First-principles data

DD-PBE0 on HSE06 geometries predicts that V_O–Sr_Hf in monoclinic HfO₂ (charge -1, spin 1/2, on the O site with 3 Hf at a mean 2.08 Å, about C1 symmetry, nucleus: Hf with 7 O at 2.03 to 2.25 Å, 3.52 Å from the atom with the most spin) has a N↑ − N↓ in the atom's Voronoi cell of 0.006 electrons.